Simulation summary

When a (100) slab of tetragonal ZrSiO$_{4}$ (zirconium orthosilicate) (No. 141) is calculated with r²SCAN, the surface energy γ is 1.08 J m⁻².
When orthorhombic LiNiRuO$_{4}$ (No. 74) is calculated with r2SCAN+U, the incompressibility is 111 GPa.
We ran r²SCAN on the (110) surface of LiMnAs (F-43m) and found that its surface energy γ is 0.77 J m⁻².
When tetragonal LiAlSnSe$_{4}$ (No. 82) is calculated with HSEsol, the cell volume per atom is 25.9 A^3/atom.
We ran r2SCAN+U, by a search for non-collinear orders on cubic CaCu$_{3}$Ni$_{2}$W$_{2}$O$_{12}$ (No. 201) and found that its M$_{tot}$ (noncollinear) is 0.00 μB per formula unit.
When monoclinic Na$_{2}$CN$_{2}$ (sodium cyanamide) (No. 12) is calculated with r²SCAN, the density ρ is 2.24 g/cm^3, the energy relative to the most stable decomposition products is -161 meV per atom and the cohesive energy of the solid is 4.45 eV atom⁻¹.
We ran r²SCAN on cubic AcPtBi (No. 216) and found that its E$_{f}$ is -1.08 eV atom⁻¹.
We ran r²SCAN on triclinic BaCu$_{3}$NbO$_{5}$ (No. 2) and found that its density ρ is 5.34 g/cm^3, its energy relative to the most stable decomposition products is 125 meV per atom and its cohesive energy of the solid is 5.29 eV atom⁻¹.
As measured, CoO (rock salt, Fm-3m) has an ordered moment of 3.8 μB (for Co). When CoO (Cccm) is calculated with HSE, the maximum local magnetic moment is 2.54 μB, the saturation magnetisation μ_0M_s is 0.00 T and the energetic preference for ferromagnetism over the lowest-lying alternative ordering is -24 meV per magnetic atom.
We ran r²SCAN on trigonal In$_{5}$Si$_{2}$ (No. 164) and found that its cell volume per atom is 26.1 A^3/atom.
When NiAlTaO6 (P2/c) is calculated with r2SCAN+U, the cell volume per atom is 10.0 A^3/atom.
We ran r²SCAN on monoclinic PtInSi$_{2}$ (No. 10) and found that its density ρ is 7.79 g/cm^3, its energy relative to the most stable decomposition products is 94 meV per atom, its cohesive energy of the solid is 4.66 eV atom⁻¹ and its total density of states (TDOS) at E$_{F}$ is 0.26 per eV per atom.
When ZrTiO3 (Ibca) is calculated with r2SCAN+U, the cell volume per atom is 12.5 A^3/atom.
We ran r2SCAN+U, by a search for non-collinear orders on hexagonal FeSc$_{2}$AlO$_{6}$ (No. 187) and found that its M$_{tot}$ (noncollinear) is 0.00 μB per formula unit.
When orthorhombic In$_{2}$SbSe$_{5}$ (No. 65) is calculated with r2SCAN+rVV10, the cell volume per atom is 24.8 A^3/atom.
We ran r²SCAN on tetragonal TiW$_{3}$Mn$_{4}$ (No. 115) and found that its maximum local magnetic moment is 3.44 μB, its saturation magnetisation μ_0M_s is 0.00 T and its absolute DOS spin polarization at E$_{F}$ is 0.00 %.